Simulation summary

- copper niobium molybdenum selenide CuNbMo₂Se₆ [#6]: r²SCAN+rVV10 crystal density 6.90 g/cc, energy relative to competing phases 27 meV per atom, cohesive energy E_c 4.65 eV/atom
- NaHf2N3 [P63/mmc], (0001) surface: DFT-r2SCAN surface formation energy 0.6 J m-2
- Ti₅Sn₁₇Sb₂O₄₈ [#5]: r²SCANh crystal density 6.48 g/cc, energy relative to competing phases 39 meV per atom
- In4SbAs3 [Pmn21], (120) surface: r²SCAN+rVV10 surface formation energy 0.6 J m-2